Crystal & Symmetry & Method & Remark & Result \\
\hline
LiTaRuSi & F$\bar{4}$3m, no. 216 & DFT-PBEsol & - & hole mass (harmonic mean over directions) 0.610 m_e; shear modulus (Hill average) 98.60 GPa; Young's modulus (Hill average) 254.4 GPa; elastic constant C11 281.2 GPa; elastic constant C12 162.4 GPa \\
CsKScBiSe$_4$ & P2/m, no. 10 & LMBJ & - & hole mass (harmonic mean over directions) 0.870 m_e \\
AlPSiS & P3m1, no. 156 & DFT (LDA) & - & hole mass (harmonic mean over directions) 0.461 m_e; shear modulus (Hill average) 20.91 GPa; Young's modulus (Hill average) 52.32 GPa; elastic constant C11 140.9 GPa; elastic constant C12 31.92 GPa \\
LaScInN$_3$ & P2/m, no. 10 & DFT-PBEsol & - & hole mass (harmonic mean over directions) 0.545 m_e; shear modulus (Hill average) 72.97 GPa; Young's modulus (Hill average) 189.2 GPa; Poisson's ratio (Hill average) 0.296; longitudinal speed of sound in a polycrystal 6.127 km/s \\
Y2Ag2Se3S & Cm & DFT (LDA) & - & hole mass (harmonic mean over directions) 0.363 m_e; energy of mixing from YAgS2 and YAgSe2 in the C2/m structure 3.601 meV/atom \\
Nb$_4$N$_4$SO$_3$ & P1, no. 1 & DFT-HSE06 & - & hole mass (harmonic mean over directions) 1.012 m_e \\
LiScSnPbO$_6$ & R3, no. 146 & DFT (LDA) & doubtful & hole mass (harmonic mean over directions) 2.444 m_e \\
Pb$_4$SSe$_2$Te & P4/mmm, no. 123 & DFT-r2SCAN & - & hole mass (harmonic mean over directions) 0.144 m_e \\
ScAgF$_4$ & P4/mmm, no. 123 & DFT-PBEsol & doubtful & hole mass (harmonic mean over directions) 4.188 m_e \\
GaNbO4 & F-43m & mBEEF & doubtful & hole mass (harmonic mean over directions) 4.201 m_e \\
SrNa$_2$SiTe$_4$ & I$\bar{4}$2m, no. 121 & TASK & - & hole mass (harmonic mean over directions) 0.792 m_e \\
InGaSe$_2$ & Cc, no. 9 & DFT-r2SCAN & - & hole mass (harmonic mean over directions) 0.482 m_e; highest zone-centre vibration of the computed cell 263.6 cm⁻¹ \\
ZnGa2HfN4 & I-42m & DFT-r2SCAN & doubtful: two programs disagree under PBEsol & hole mass (harmonic mean over directions) 1.276 m_e \\
AlIn$_3$Si$_2$S$_2$ & C2, no. 5 & DFT (LDA) & - & hole mass (harmonic mean over directions) 0.213 m_e \\
ZnHfN2 & R-3m & TASK & - & hole mass (harmonic mean over directions) 0.577 m_e \\
RbGaBr3 & C2/m & DFT-PBEsol & - & hole mass (harmonic mean over directions) 1.859 m_e; shear modulus (Hill average) 2.72 GPa; Young's modulus (Hill average) 7.34 GPa; highest zone-centre vibration of the computed cell 304.2 cm⁻¹; Poisson's ratio (Hill average) 0.350; longitudinal speed of sound in a polycrystal 1.800 km/s \\
Mg$_5$HgO$_6$ & P$\bar{3}$m1, no. 164 & DFT-HSE06 & doubtful & hole mass (harmonic mean over directions) 1.419 m_e \\
TiSi2C3 & P3m1 & DFT-PBEsol & - & hole mass (harmonic mean over directions) 0.745 m_e; shear modulus (Hill average) 80.45 GPa; Young's modulus (Hill average) 212.8 GPa; elastic constant C11 391.2 GPa; elastic constant C12 114.2 GPa \\
Ca2GeS3 & P-3m1 & MS1 & - & hole mass (harmonic mean over directions) 0.770 m_e \\
ZnTl$_2$Se$_4$ & I$\bar{4}$, no. 82 & r2SCAN+D3(BJ) & - & hole mass (harmonic mean over directions) 0.181 m_e \\
Ga3InAsSb2P & Pm & DFT-r2SCAN & doubtful & hole mass (harmonic mean over directions) 0.072 m_e \\
InGa4N5 & I-4 & DFT-PBEsol & - & hole mass (harmonic mean over directions) 0.283 m_e; shear modulus (Hill average) 91.81 GPa; Young's modulus (Hill average) 234.6 GPa; elastic constant C11 275.0 GPa; elastic constant C12 111.3 GPa \\
Sr2TiO4 & Pbam & DFT-r2SCAN & - & hole mass (harmonic mean over directions) 1.236 m_e \\
GeSiS$_4$ & I$\bar{4}$, no. 82 & DFT-PBEsol & doubtful & hole mass (harmonic mean over directions) 1.104 m_e \\
BeMg$_2$O$_3$ & Imm2, no. 44 & DFT-r2SCAN & doubtful & hole mass (harmonic mean over directions) 1.173 m_e \\
CdHgZnTe$_3$ & Imm2, no. 44 & TASK & - & hole mass (harmonic mean over directions) 0.193 m_e \\
Ca2GeI6 & R-3m & HSE06+D3(BJ) & doubtful & hole mass (harmonic mean over directions) 2.130 m_e \\
SrCa$_3$SiGeO$_8$ & C2, no. 5 & r2SCAN+D3(BJ) & doubtful & hole mass (harmonic mean over directions) 1.882 m_e \\
Mg$_6$GeO$_8$ & Fm$\bar{3}$m, no. 225 & MVS & - & hole mass (harmonic mean over directions) 2.493 m_e \\
LiBaInSb2 & I-4m2 & DFT-r2SCAN & - & hole mass (harmonic mean over directions) 0.086 m_e \\
NbOCl2Br & C2/m & HSE06+D3(BJ) & doubtful & hole mass (harmonic mean over directions) 3.236 m_e \\
Sr5CdO6 & C2/m & mBEEF & doubtful & hole mass (harmonic mean over directions) 2.459 m_e \\